NpAl3 (space group Pm-3m), +3% uniaxial strain along [110]
functional: SCAN+rVV10
remark: not the ground state
net moment: 1.05 μB/atom